Computed values

Zr2RuZn (space group P4/mmm), Pt substituting for Ru, 1 in 8; PBEsol; DOS within ~0.4 eV of E_F 0.635 states/eV per atom
zinc-blende Si0.5Ge0.5, Rh atom occupying a Si lattice site, 1 in 16; RS-DDH; theoretical largest gap near E_F 0.490 eV; theoretical energy of the lowest unoccupied state relative to the highest occupied state 0.000 eV [lab value: Si0.5Ge0.5 (alloy, amorphous): optical gap 1.45 eV (film, hydrogenated a-Si,Ge:H, about 50 at.% Ge, glow discharge, Tauc plot)]
monoclinic ordered HfTe1.5Se1.5 (space group Pm); optB86b-vdW (remark: doubtful: it includes the strain energy of another functional's geometry); energy of mixing ΔE_mix (reference states: HfTe3 and HfSe3, both in space group P-1) 5.756 meV/atom
tetragonal TiPd14Sn (space group P4/mmm), neutral missing Pd atom (site 5 of 5), 32-atom cell, from the pure elements; PBEsol; energy of formation 1.52 eV
MoMnAs, (110) thin film, about 8 Å thick (on the ordered crystal's own axes), with Fe for the outermost Mn; PBEsol; WF 4.56 eV
rhombohedral Zn7S5SeTe (space group R3m), neutral missing Zn atom (site 1 of 7), 42-atom cell; r2SCAN; mean outward displacement of first-shell atoms from the defect site 0.011 Å; largest displacement of a host atom 0.275 Å
YRh2Zn2 (space group P4/mbm); PBEsol; elastic tensor component C33 235.1 GPa; elastic tensor component C44 59.14 GPa; Poisson's ratio (Voigt–Reuss–Hill average) 0.322; longitudinal sound velocity v_l (polycrystalline) 4.993 km s⁻¹; transverse elastic wave velocity in the polycrystal 2.559 km s⁻¹; Debye temperature (elastic) 341.1 K
cubic MnRu2As (space group Fm-3m), Fe atom occupying a Ru lattice site, 1 in 16; PBEsol; a-axis length 5.941 Å; doped-site bond distance d_avg, averaged over the 8 nearest neighbours 2.510 Å; atomic volume change ΔΩ/Ω_0 -0.865 %
BaMg3Ga2 (space group C2/m), (110) surface, 8.8 Å film; MS1 (remark: doubtful: it includes the strain energy of another functional's geometry); surface energy σ 0.84 J/m2
V2Pd5 (space group C2/c), (001) surface, 7.0 Å film; r2SCAN; magnetic moment 0.47 Bohr magnetons per atom
D03 Fe3Ge, Ag atom occupying a Fe lattice site (next to 8 Fe), 1 in 24; PBEsol; DOS within ~0.4 eV of E_F 0.884 states/eV per atom; spin polarization P close to the Fermi level -8.75 %; net spin magnetization integrated over the cell 39.08 μB; max. atomic spin moment m_s 2.585 μB
tetragonal Ti2Mo (space group I4/mmm), (001) facet, 4.7 Å film; r2SCAN; ⟨d_NN⟩ 2.671 Å; height difference between the highest and lowest nuclei in the film 2.801 Å; shortest interatomic distance d_min 2.671 Å
tetragonal RhPd8 (space group I4/mmm), (110) facet, 11.6 Å film; vdW-DF2 (remark: doubtful: it includes the strain energy of another functional's geometry); surface energy σ 1.07 J/m2
cubic CoRh2Se4 (space group Fd-3m); PBEsol+DMFT; largest long-lived d-shell local moment in the paramagnetic state 0.574 μB; largest instantaneous d-shell magnetic moment 1.577 μB; quasiparticle mass enhancement factor m*/m_b 1.473
hexagonal AuZn5 (space group P-62m), (10-10) facet, 12.4 Å film; vdW-DF2 (remark: doubtful: it includes the strain energy of another functional's geometry); surface energy σ 0.48 J/m2
Sc2NbSi2 (space group P4/mbm), W substituting for Sc, 1 in 12; LDA (remark: doubtful: it includes the strain energy of another functional's geometry); energy of substitution 0.80 eV